Computed values

Within DFT (r2SCAN), hexagonal KGeBi (P6₃mc) is found to have a ΔEf of -0.24 eV atom⁻¹.
Within DFT (r2SCAN), hexagonal intermetallic Pt₅Au (P-62m) is found to have a ΔEf of 0.10 eV atom⁻¹.
SnPbC2 (P3m1) was studied in DFT (LDA) (remark: doubtful: it includes the strain energy of another functional's geometry), where its ΔEf equals 1.23 eV atom⁻¹.
Within LAK, IrTl2SbO8 (Cmmm) (remark: doubtful: it includes the strain energy of another functional's geometry) is found to have a ΔEf of -1.08 eV atom⁻¹.
Within PET-MAD-S 1.6 (machine-learned potential), tetragonal intermetallic TaPt₆Ga (P4/mmm) is found to have a ΔEf of -0.63 eV atom⁻¹.
Within DFT (LDA), hexagonal Zr₂BiN (zirconium bismuth nitride) (P6₃/mmc) (remark: doubtful: it includes the strain energy of another functional's geometry) is found to have a ΔEf of -1.25 eV atom⁻¹.
Within RPA@r2SCAN, HfV3Ga2C2 (P3m1) is found to have a ΔEf of -0.56 eV atom⁻¹.
Sr6N2BiP (Fm-3m) was studied in DFT (PBEsol), where its ΔEf equals -0.89 eV atom⁻¹.
Within rev-vdW-DF2, monoclinic V₃TiSSe₇ (Pm) is found to have a ΔEf of -0.82 eV atom⁻¹.
trigonal AgNi₂InSb (silver nickel indium antimonide) (P3m1) was studied in DFT (r2SCAN), where its ΔEf equals -0.10 eV atom⁻¹.
Within PET-OMat-S (machine-learned potential), rhombohedral intermetallic Au₆In (R-3) is found to have a ΔEf of -0.03 eV atom⁻¹.
Within vdW-DF-cx, monoclinic intermetallic Rh₃Ni₇ (C2/m) (remark: doubtful: it includes the strain energy of another functional's geometry) is found to have a ΔEf of 0.05 eV atom⁻¹.
hexagonal intermetallic MoRu₃Co₂ (P-6m2) was studied in RPA@PBEsol (remark: doubtful: it includes the strain energy of another functional's geometry), where its ΔEf equals 0.16 eV atom⁻¹.
Within RPA@r2SCAN, HfGeW2Si2 (Amm2) is found to have a ΔEf of 0.12 eV atom⁻¹.
HfZrVS6 (R3) was studied in rVV10, where its ΔEf equals -1.40 eV atom⁻¹.
Within vdW-DF, trigonal SnReS₂Se₂ (P-3m1) (remark: doubtful: it includes the strain energy of another functional's geometry) is found to have a ΔEf of -0.17 eV atom⁻¹.